DFT results

Q: What does PET-MAD-S 1.6 (machine-learned potential) give for CaCd₅As₄ in P-3m1 (remark: without LO-TO splitting)?
A: The top optical phonon is 198 cm-1.